Computed values

With HSEsol, we obtain for plattnerite (lead(IV) oxide) an E_form of -0.83 eV atom⁻¹. Measurements on it find a formation enthalpy of -66.12 kcal/mol (β, 298 K).